Computed values

Crystal & System & Method & Remark & Result \\
\hline
a free-standing (100) film of 8 cation layers cut from polar orthorhombic (Pca21) ZrO2 & polar axis c, with 2 × (O replaced by 2 F) on each face per 26 Å² cell & r²SCAN+rVV10 & the same calculation in HSE06 missed its lab check; the k-mesh can miss a band edge & ionization energy (IE) from the bulk VBM to the mean vacuum level of the two faces 9.38 eV \\
free-standing (100) slab of tetragonal (P42/nmc) HfO$_2$ with 10 cation layers & indexed with a = 3.6 Å, b = 3.6 Å, c = 5.2 Å, no adsorbates & one-shot HSE06 on r²SCAN+rVV10 orbitals and geometries & not checked against measurements; it may have no barrier to the lower form; only metastable; the k-mesh can miss a band edge & E$_{vac}$ − E$_{VBM}$ averaged over both surfaces 6.96 eV; mean of the top- and bottom-surface EAs 1.85 eV; theoretical VBM–CBM gap (counting any surface states) 5.11 eV \\
a free-standing (001) film of 6 cation layers cut from monoclinic (P21/c) Hf0.5Zr0.5O2 & Hf and Zr in alternate planes, at -1.5% biaxial strain, bare & r²SCAN+rVV10 & the same calculation in HSE06 missed its lab check; the k-mesh can miss a band edge & ionisation energy I from bulk E$_v$ at the face with higher E$_{vac}$ 7.89 eV; ionisation energy from the bulk band edge (face with the lower vacuum level) 7.77 eV \\
freestanding GaN thin film with (10-10) orientation and 7 cation layers derived from the wurtzite structure (P63mc) & clean surface & r²SCAN+rVV10 & the same calculation in HSE06 missed its lab check; the k-mesh can miss a band edge & ionization energy (IE) from the bulk VBM to the mean vacuum level of the two faces 6.05 eV \\
substrate-free ZrO$_2$ film with a thickness of 6 cation layers, cut parallel to the (001) plane of the polar Pca21 crystal & polar axis along c, 1×2 supercell (53 Å²) with 2 OH⁻ adsorbed on the positive surface and 2 H⁺ on the negative, 1 Ge substituting for Zr in the negative surface's outermost cation layer & one-shot HSE06 on r²SCAN+rVV10 orbitals and geometries & not checked against measurements; sensitive to the arrangement of H; the k-mesh can miss a band edge & ionisation potential at the positive polar surface 7.52 eV; ionisation energy I of the surface with negative bound charge 7.59 eV; E$_{vac}$ − E$_{CBM}$ at the positive polar face 2.22 eV; electron affinity of the negative polar surface 2.29 eV; theoretical VBM–CBM gap (counting any surface states) 5.30 eV \\
10-cation-layer free-standing (001) slab of α-PbO$_2$-structured GeO$_2$ (Pbcn) & indexed with a = 4.3 Å, b = 5.3 Å, c = 4.8 Å, no adsorbates & r²SCAN+rVV10 & the same calculation in HSE06 missed its lab check; the k-mesh can miss a band edge & ionization energy (IE) from the bulk VBM to the mean vacuum level of the two faces 8.12 eV \\
M-phase (P21/c) Hf$_{0.5}$Zr$_{0.5}$O$_2$ (-111) film with 6 layers of metal ions and vacuum on both sides & Hf and Zr in alternate planes, bare, doped with 1 La for Hf and 1 interstitial H per 44 Å² cell, dopants in the middle layers & r²SCAN+rVV10 & not checked against measurements; the k-mesh can miss a band edge & ionisation energy I measured to the upper of the slab's two vacuum levels 6.82 eV; ionisation potential referenced to the lower of the two faces' vacuum levels 6.16 eV; E$_{EA}$ on the high-vacuum-level side of the film 3.46 eV; electron affinity E$_{ea}$ of the termination with the lower vacuum energy 2.80 eV; theoretical VBM–CBM gap (counting any surface states) 3.36 eV \\
a free-standing (10-10) film of 6 cation layers cut from wurtzite (P63mc) AlN & 2×1 cell, with 1 NH3 taken up on each face per 31 Å² cell & one-shot HSE06 on r²SCAN+rVV10 orbitals and geometries & this method missed its lab check; sensitive to the arrangement of H; the k-mesh can miss a band edge & ionization energy (IE) from the bulk VBM to the mean vacuum level of the two faces 5.07 eV \\
substrate-free HfO$_2$ film with a thickness of 6 cation layers, cut parallel to the (001) plane of the polar Pca21 crystal & c as the polar axis, per 1×2 cell of area 52 Å²: 2 Dy replacing Hf in the innermost layers, 1 O missing, negative surface decorated with 2 H⁺ and positive surface with as many OH⁻ & one-shot HSE06 on r²SCAN+rVV10 orbitals and geometries & not checked against measurements; the doped film is only metastable; sensitive to the arrangement of H; the k-mesh can miss a band edge; 4f levels left out & ionisation potential at the positive polar surface 7.41 eV; ionisation energy I of the surface with negative bound charge 7.81 eV; E$_{vac}$ − E$_{CBM}$ at the positive polar face 1.99 eV; electron affinity of the negative polar surface 2.38 eV; theoretical VBM–CBM gap (counting any surface states) 5.43 eV \\
a free-standing (112) film of 6 cation layers cut from anatase (I41/amd) TiO2 & in-plane lattice relaxed, with areas as cut, bare & one-shot HSE06 on r²SCAN+rVV10 orbitals and geometries & this method missed its lab check; the k-mesh can miss a band edge & ionization energy (IE) from the bulk VBM to the mean vacuum level of the two faces 8.89 eV \\
freestanding (01-12)-oriented α-Al$_2$O$_3$ (corundum structure, R-3c) film 8 cation layers thick & hkl in the 4.8 × 4.8 × 13.0 Å cell setting, 1 NH$_3$/24 Å² adsorbed on each face & r²SCAN+rVV10 & not checked against measurements; sensitive to the arrangement of H; the k-mesh can miss a band edge & E$_{vac}$ − E$_{VBM}$ averaged over both surfaces 4.28 eV \\
freestanding ZnO thin film with (11-20) orientation and 5 cation layers derived from the wurtzite structure (P63mc) & clean surface & HSE06 on r²SCAN+rVV10 geometries & this method missed its lab check; the k-mesh can miss a band edge & ionization energy (IE) from the bulk VBM to the mean vacuum level of the two faces 7.10 eV \\